DFT results

Y3Zn2Al (space group P4/mmm) | r²SCAN | unscreened plasma frequency: 3.49 eV | r.m.s. Fermi speed: 3.86 ×10⁵ m/s | product of resistivity and mean free path: 17.5 ×10⁻¹⁶ Ω m² | minimum plasma frequency: 3.34 eV | largest principal plasma frequency: 3.57 eV | ρλ product along the best axis: 16.0 ×10⁻¹⁶ Ω m²
Ba2CePuO6 (space group P21/c) | r2SCAN+U | Pu–O nearest-neighbor distance: 2.23 Å | Ce–O nearest-neighbor distance: 2.25 Å | Ba–O nearest-neighbor distance: 2.70 Å
hexagonal Y₃Cu₁₁Si₄ (space group P6₃/mmc, no. 194) | r²SCAN | per-atom electron population of the occupied Y(4d) states: 2.5 | normalized first moment of the occupied Y 4d projected density of states about E_F: -2.78 eV | per-atom electron population of the occupied Cu(3d) states: 9.7 | normalized first moment of the occupied Cu 3d projected density of states about E_F: -3.43 eV | per-atom electron population of the occupied Si(3p) states: 3.4 | normalized first moment of the occupied Si 3p projected density of states about E_F: -3.62 eV
tetragonal palladium silicide (space group I4/mmm, no. 139) | r²SCAN (remark: metallic, and in good metals electrons carry most of the heat) | Wiedemann–Franz electronic thermal conductivity at 300 K: 120 W m⁻¹ K⁻¹ | K/G: 3.90 | v_l: 5.20 km s⁻¹ | transverse acoustic velocity: 2.27 km s⁻¹ | Debye sound velocity v_D: 2.57 km s⁻¹ | characteristic Debye temperature Θ: 308 K | theoretical minimum κ_L: 0.88 W m⁻¹ K⁻¹ [measured: Pd2Si (P-62m): Debye temperature 337 K (calorimetric, low-temperature specific heat)]